DFT results

Compound	System	Method	Remark	Result
diamond (Fd-3m) with 3.12% of the C atoms replaced by Sb (5.5×10²¹ cm⁻³)	periodic array of neutral dopants, at the undoped r2SCAN lattice, no spin-orbit coupling	LAK on r2SCAN geometries	not checked against measurements	band velocity relative to the undoped band's (corrected for the array's band folding, at the Fermi surface) 0.91; spectral weight kept by the unfolded band (at the Fermi surface) 82 %; share of the band on Sb (at the Fermi surface) 20 %; share of the band on the replaced atom before doping (at the Fermi surface) 3.1 %
R3m-structured InGaZnO4 with 4.9×10²⁰ Ge atoms per cubic centimeter in place of 4% of its In atoms	crystal with Ga and Zn in separate layers, periodic array of neutral dopants, at the undoped r2SCAN lattice, no spin-orbit coupling	LAK on r2SCAN geometries	not checked against measurements	band velocity relative to the undoped band's (corrected for the array's band folding, at the Fermi surface) 0.99; spectral weight kept by the unfolded band (at the Fermi surface) 98 %; share of the band on Ge (at the Fermi surface) 1.7 %; share of the band on the replaced atom before doping (at the Fermi surface) 1.1 %
rutile GeO2 (P42/mnm) containing 2.2×10²¹ cm⁻³ substitutional Ce on Ge sites (6.25% site fraction)	periodic array of neutral dopants, at the undoped r2SCAN lattice, site symmetry mmm, no spin-orbit coupling	DFT-r2SCAN	not checked against measurements; another form is close in energy, and other methods may prefer it	band velocity relative to the undoped band's (corrected for the array's band folding, conduction band, at the level that one electron per dopant would reach) 1.01; spectral weight kept by the unfolded band (conduction band, at the level that one electron per dopant would reach) 79 %; share of the band on Ce (conduction band, at the level that one electron per dopant would reach) 2.6 %; share of the band on the replaced atom before doping (conduction band, at the level that one electron per dopant would reach) 3.3 %
P4̅m2 InAlP2 with Se at 3.4×10²⁰ cm⁻³ on 1.56% of P sites	ordered alloy, periodic array of neutral dopants, at the undoped r2SCAN lattice, no spin-orbit coupling	LAK on r2SCAN geometries	not checked against measurements	band velocity relative to the undoped band's (corrected for the array's band folding, at the Fermi surface) 0.99; spectral weight kept by the unfolded band (at the Fermi surface) 91 %; share of the band on Se (at the Fermi surface) 2.4 %; share of the band on the replaced atom before doping (at the Fermi surface) 0.6 %
InSb (F-43m) with Cd on 3.12% of the In sites (4.5×10²⁰ cm⁻³)	periodic array of neutral dopants, at the undoped r2SCAN+rVV10 lattice, no spin-orbit coupling	TASK on r2SCAN geometries	not checked against measurements	band velocity relative to the undoped band's (corrected for the array's band folding, at the Fermi surface) 0.99; spectral weight kept by the unfolded band (at the Fermi surface) 96 %; share of the band on Cd (at the Fermi surface) 1.5 %; share of the band on the replaced atom before doping (at the Fermi surface) 0.6 %
cubic ZnS (F-43m) doped with Br on 6.25% of the S sites (1.6×10²¹ cm⁻³)	periodic array of neutral dopants, at the undoped r2SCAN lattice, no spin-orbit coupling	LAK on r2SCAN geometries	not checked against measurements	band velocity relative to the undoped band's (corrected for the array's band folding, at the Fermi surface) 1.01; spectral weight kept by the unfolded band (at the Fermi surface) 90 %; share of the band on Br (at the Fermi surface) 2.4 %; share of the band on the replaced atom before doping (at the Fermi surface) 3.3 %
In-doped Si (Fd-3m, 3.9×10²⁰ cm⁻³, 0.781 at.% substitutional In)	periodic array of neutral dopants, at the undoped r2SCAN lattice, no spin-orbit coupling	DFT-r2SCAN	not checked against measurements	band velocity relative to the undoped band's (corrected for the array's band folding, at the Fermi surface) 0.90; spectral weight kept by the unfolded band (at the Fermi surface) 71 %; share of the band on In (at the Fermi surface) 8.8 %; share of the band on the replaced atom before doping (at the Fermi surface) 0.8 %
magnesium-doped GaSb (F-43m) with a dopant concentration of 5.5×10²⁰ atoms/cm³ (3.12% of the gallium replaced)	periodic array of neutral dopants, at the undoped r2SCAN+rVV10 lattice, no spin-orbit coupling	LAK on r2SCAN geometries	not checked against measurements	band velocity relative to the undoped band's (corrected for the array's band folding, at the Fermi surface) 0.97; spectral weight kept by the unfolded band (at the Fermi surface) 95 %; share of the band on Mg (at the Fermi surface) 0.5 %; share of the band on the replaced atom before doping (at the Fermi surface) 0.8 %